First-principles data

[r2SCAN meta-GGA] Sc2O3 in Ia-3, La hopping between interstitial positions, bixbyite, q=+3: migration barrier for 3D diffusion = 2.77 eV
[r²SCAN+rVV10] SbS2 in C2/m: hull distance = 27 meV atom⁻¹, E_coh per atom = 3.22 eV/atom, ρ_calc = 4.42 g/cm3, formation enthalpy with spin-orbit coupling = -0.230 eV/atom